Simulation summary

According to r2SCAN meta-GGA, interstitial F at the Σ9 (221)[1-10] symmetric tilt grain boundary in fluorite CoSi2 (0.79 solute atoms per nm²) (remark: the solute changed the boundary's structure) has a minimum F-Si distance of 1.69 Å, a fluorine solute charge by Bader partitioning of -0.94 e and a normal expansion relative to the clean grain boundary of -0.01 Å.